First-principles data

When Sc on Ga's site next to interstitial H in wurtzite GaN [P63mc] (net spin 1 μB at charge 0 and 0 μB at charge -1) is calculated with r2SCAN (remark: one charge is never the lowest (negative U); the pair isn't bound at some charges; from an extrapolated curve; such barriers missed their lab check, and real ones can be far lower), the classical capture barrier from the configuration-coordinate curves (hole capture at charge -1) is 0.12 eV.

When substitutional Pt on the Ga site in zinc-blende GaAs [F-43m, #216] (net spin 2 μB at charge +1 and 3 μB at charge 0) is calculated with HSE06 (remark: the spin is unsure; from an extrapolated curve; such barriers missed their lab check, and real ones can be far lower), the classical capture barrier from the configuration-coordinate curves (hole capture at charge 0) is 0.04 eV.

When Re on Zr's site in monoclinic ZrO2 [P21/c] (net spin 0 μB at charge +3 and 1 μB at charge +2) is calculated with HSE06 (remark: the host also self-traps holes; such barriers missed their lab check, and real ones can be far lower), the classical capture barrier from the configuration-coordinate curves (hole capture at charge +2) is 0.11 eV and the Marcus capture barrier (hole capture at charge +2) is 0.08 eV.

We ran HISS on a H interstitial in beta-Si3N4 [P63/m, #176] (net spin 0 μB at charge +1 and 1 μB at charge 0, in a metastable form at charge +1) (remark: a lower electronic state was found; one charge is never the lowest (negative U); one vibration describes it poorly; such barriers missed their lab check, and real ones can be far lower) and found that its classical capture barrier from the configuration-coordinate curves (hole capture at charge 0) is 0.14 eV.

We ran HSE06 on an Au interstitial in diamond cubic Si [Fd-3m, #227] (net spin 0 μB at charge +1 and 1 μB at charge 0) (remark: one charge is never the lowest (negative U); one vibration describes it poorly; from an extrapolated curve; such barriers missed their lab check, and real ones can be far lower) and found that its classical capture barrier from the configuration-coordinate curves (electron capture at charge +1) is 0.00 eV and its Marcus capture barrier (electron capture at charge +1) is 0.00 eV.

We ran HSE06 on substitutional C on the O site in monoclinic Ga2O3 (on the O site with 3 Ga neighbours at a mean 1.87 Å, net spin 0 μB at charge +2 and 1 μB at charge +1, in a metastable form at charge +2) (remark: one charge is never the lowest (negative U); a lower electronic state was found; from an extrapolated curve; such barriers missed their lab check, and real ones can be far lower) and found that its classical capture barrier from the configuration-coordinate curves (electron capture at charge +2) is 0.22 eV.

We ran HSE06 on a Ta interstitial in 4H-SiC (net spin 1 μB at charge 0 and 0 μB at charge -1) (remark: such barriers missed their lab check, and real ones can be far lower) and found that its classical capture barrier from the configuration-coordinate curves (electron capture at charge 0) is 0.00 eV and its Marcus capture barrier (electron capture at charge 0) is 0.00 eV.

We ran HSE06 on the H–Zr complex (H_i–Zr_Hf) in monoclinic HfO2 [P21/c, #14] (net spin 0 μB at charge +1 and 1 μB at charge 0) (remark: one charge is never the lowest (negative U); from an extrapolated curve; such barriers missed their lab check, and real ones can be far lower) and found that its classical capture barrier from the configuration-coordinate curves (electron capture at charge +1) is 0.01 eV and its Marcus capture barrier (electron capture at charge +1) is 0.02 eV.

We ran DD-r2SCAN on Rh on Al's site in alpha-Al2O3 [R-3c] (net spin 2 μB at charge +2 and 1 μB at charge +1) (remark: from an extrapolated curve; such barriers missed their lab check, and real ones can be far lower) and found that its classical capture barrier from the configuration-coordinate curves (hole capture at charge +1) is 0.00 eV.

When substitutional Be on the In site in cubic In2O3 (on the In site with 6 O neighbours at a mean 2.19 Å, net spin 2 μB at charge +1 and 1 μB at charge 0) is calculated with DD-r2SCAN (remark: the same atoms are lower as another defect; from an extrapolated curve; such barriers missed their lab check, and real ones can be far lower), the classical capture barrier from the configuration-coordinate curves (electron capture at charge +1) is 0.15 eV.

When a vacancy of Si next to interstitial F in zinc-blende SiGe [F-43m] (an ordered alloy, net spin 1 μB at charge 0 and 2 μB at charge -1) is calculated with r2SCAN (remark: the same atoms are lower as another defect; the spin is unsure; from an extrapolated curve; such barriers missed their lab check, and real ones can be far lower), the classical capture barrier from the configuration-coordinate curves (electron capture at charge 0) is 0.17 eV.

We ran DD-r2SCAN on a P vacancy in ZB InP (net spin 0 μB at charge +1 and 1 μB at charge 0) (remark: one charge is never the lowest (negative U); such barriers missed their lab check, and real ones can be far lower) and found that its classical capture barrier from the configuration-coordinate curves (electron capture at charge +1) is 0.02 eV, its Marcus capture barrier (electron capture at charge +1) is 0.01 eV and its Marcus capture barrier (hole capture at charge 0) is 0.36 eV.

We ran DD-r2SCAN on substitutional Br on the O site in α-quartz SiO2 (net spin 1 μB at charge 0 and 0 μB at charge -1) (remark: such barriers missed their lab check, and real ones can be far lower) and found that its classical capture barrier from the configuration-coordinate curves (electron capture at charge 0) is 0.34 eV and its Marcus capture barrier (electron capture at charge 0) is 0.02 eV.

We ran DD-r2SCAN on N at a substitutional site in diamond-cubic Ge [Fd-3m, #227] (net spin 1 μB at charge 0 and 0 μB at charge -1, in a metastable form at charge 0) (remark: from an extrapolated curve; such barriers missed their lab check, and real ones can be far lower) and found that its classical capture barrier from the configuration-coordinate curves (hole capture at charge -1) is 0.00 eV and its Marcus capture barrier (hole capture at charge -1) is 0.00 eV.

We ran DD-r2SCAN on Ga at a substitutional site in C [Fd-3m, #227] (net spin 1 μB at charge 0 and 0 μB at charge -1) (remark: from an extrapolated curve; such barriers missed their lab check, and real ones can be far lower) and found that its classical capture barrier from the configuration-coordinate curves (hole capture at charge -1) is 1.19 eV.